Computed values

With r2SCAN, we obtain for chlorine at the Σ3 (112)[1$\bar{1}$0] symmetric tilt grain boundary in fcc iridium (one solute atom per 0.72 nm²) (remark: not checked against measurements) an E(solute at its as-cleaved free-surface site) − E(solute on a substitutional site in bulk Ir) of -5.38 eV.

Calculations on interfacial S at coincident Ir(111)/TiN(001) (one solute atom per 1.02 nm², matched at 16:11 surface cells, rotated by 4.3°, TiN strained by 3.6% and 0.3%) with r2SCAN (remark: not checked against measurements; an idealized interface, with no sites tried inside the TiN) yield a ΔE$_{seg}$^s, bulk Ir substitutional site → Ir fracture surface (negative if segregation is favored) of -5.05 eV.

Calculations on F at the coherent Ir(111)/Ru(0001) interface (one solute atom per 0.77 nm², matched at 1:1 surface cells, rotated by 0°, Ru strained by 0.5% and 0.5%) with r2SCAN (remark: not checked against measurements; an idealized interface, with no sites tried inside the Ru; the conductor would break within itself first) yield an energy of segregation to the free ruthenium fracture surface from substitutional solution in bulk iridium (negative when exothermic) of -5.02 eV.

With r2SCAN, we obtain for silicon at the coincidence-lattice interface of iridium (111) with the oxygen-terminated (0001) face of α-quartz SiO$_2$ (one solute atom per 0.83 nm², matched at 13:4 surface cells, rotated by 13.9°, SiO2 strained by -0.4% and -0.4%) (remark: not checked against measurements; an idealized interface, with no sites tried inside the SiO2; the partner has distorted; a lower, rearranged form isn't counted; the fracture surfaces are metastable; the bare oxygen-rich face may have a lower form) a ΔE$_{seg}$^s, bulk Ir substitutional site → Ir fracture surface (negative if segregation is favored) of -1.00 eV.

With r2SCAN, we obtain for O at the coincidence interface of Ir(111) with bcc Ta(110) (one solute atom per 0.77 nm², matched at 6:5 surface cells, rotated by 19.5°, Ta strained by 0.8% and -1.3%) (remark: not checked against measurements; an idealized interface, with no sites tried inside the Ta; the conductor would break within itself first) a ΔE$_{seg}$^s, bulk Ir substitutional site → Ir fracture surface (negative if segregation is favored) of -3.74 eV.

With r2SCAN, we obtain for thorium segregated at the Ir(111)∥Ti(0001) coincidence interface (one solute atom per 1.02 nm², matched at 16:13 surface cells, rotated by 13.9°, Ti strained by 2.7% and 2.7%) (remark: not checked against measurements; an idealized interface, with no sites tried inside the Ti; the interface's composition is only metastable; a lower structure may exist; the conductor would break within itself first) a ΔE$_{seg}$^s, bulk Ir substitutional site → Ir fracture surface (negative if segregation is favored) of -4.47 eV.

Calculations on Th at the coincidence interface of Ir(111) with N-terminated wurtzite AlN(000-1) (one solute atom per 0.77 nm², matched at 4:3 surface cells, rotated by 30°, AlN strained by 1% and 1%) with r2SCAN (remark: not checked against measurements; an idealized interface, with no sites tried inside the AlN; includes a transfer of charge that parted faces wouldn't have) yield a surface segregation energy, substitutional solute in bulk Ir to the AlN fracture surface, negative if bound of -7.13 eV.

Calculations on Th at the coincidence interface between Ir(111) and bilayer graphene (one solute atom per 0.83 nm², matched at 13:16 surface cells, rotated by 13.9°, graphene strained by -0.5% and -0.5%) with r2SCAN+rVV10 (remark: not checked against measurements; an idealized interface, with no sites tried inside the graphene) yield a ΔE$_{seg}$^s, bulk Ir substitutional site → Ir fracture surface (negative if segregation is favored) of -4.70 eV.

Calculations on aluminum at the coincidence-lattice interface of iridium (111) with the (0001) face of β-phase Si$_3$N$_4$ (one solute atom per 1.60 nm², matched at 25:3 surface cells, rotated by 30°, Si3N4 strained by 3.2% and 3.2%) with r2SCAN (remark: not checked against measurements; an idealized interface, with no sites tried inside the Si3N4; may not be fully relaxed) yield a ΔE$_{seg}$^s, bulk Ir substitutional site → Ir fracture surface (negative if segregation is favored) of -0.42 eV.